Simulation summary

With r2SCAN meta-GGA, we obtain for ordered HfZrMn$_3$In$_{0.5}$Ga$_{0.5}$ (P-3m1, #164) a net moment of 0.00 μB/atom. With r2SCAN meta-GGA, we obtain for the titanium chromium copper oxide Ti$_{15}$CrCu$_8$O$_4$ (R-3m, #166) a net moment of 0.25 μB/atom. Calculations on CuAl$_2$SbO$_6$ (P-1, #2) with r2SCAN+rVV10 yield a net moment of 0.00 μB/atom. Calculations on the thorium zirconium niobium antimonide Th$_2$ZrNbSb$_2$ (P-4m2, #115) with r2SCAN meta-GGA yield a net moment of 0.00 μB/atom. With r2SCAN+U, we obtain for spinel ZnCo$_2$O$_4$ a net moment of 0.00 μB/atom. Calculations on Cu$_2$PF (P-1, #2) with r2SCAN+rVV10 yield a net moment of 0.00 μB/atom. With r2SCAN meta-GGA, we obtain for RuAl2Si (R-3m) a net moment of 0.00 μB/atom. With HSE06 hybrid DFT, we obtain for Ba$_2$CeTaO$_5$N (I4mm, #107) a net moment of 0.00 μB/atom. Calculations on GdLuY$_2$RuBr$_5$ (P4$_2$/nnm, #134) with r2SCAN meta-GGA (remark: the magnetic order is undecided) yield a net moment of 0.00 μB/atom. Calculations on BaAgZnO3 (C2/m) with r2SCAN meta-GGA yield a net moment of 0.00 μB/atom. With r2SCAN+rVV10, we obtain for Rh$_2$Si$_2$Se (Pbcn, #60) a net moment of 0.00 μB/atom. Calculations on V13O16 (C2) with r2SCAN meta-GGA yield a net moment of 0.00 μB/atom. With r2SCAN+rVV10, we obtain for Cu3SnO5 (P21/c) a net moment of 0.00 μB/atom. With r2SCAN+rVV10, we obtain for the lanthanum silver magnesium selenide LaAgMgSe$_3$ (Pc, #7) a net moment of 0.00 μB/atom. With r2SCAN meta-GGA, we obtain for RbLuSb$_2$O$_7$ (Ima2, #46) a net moment of 0.00 μB/atom. Calculations on OsZn$_3$ intermetallic (P6$_3$/mmc, #194) with r2SCAN meta-GGA yield a net moment of 0.00 μB/atom.